compound  space group  functional  result
PbOsBr$_{6}$  #15  r²SCAN+rVV10  ΔE$_{f}$ -0.53 eV/atom
C$_{6}$H$_{13}$Cl$_{2}$Fe$_{2}$NO$_{11}$  #9  r²SCAN+U+rVV10  Curie temperature 89 K; MFA critical temperature T$_{c}$ 247 K; Curie–Weiss temperature -252 K; spin-wave bandwidth 24 meV
CuAl$_{2}$O$_{4}$  #141  r²SCAN+U  maximum integrated spin magnetization within an atomic sphere 0.75 μ_B
C$_{11}$H$_{16}$N$_{4}$O  #2  r²SCAN+rVV10  nearest-neighbour H–O distance 0.98 Å; nearest-neighbour C–H distance 1.08 Å; nearest-neighbour C–N distance 1.34 Å; shortest N–N distance 1.35 Å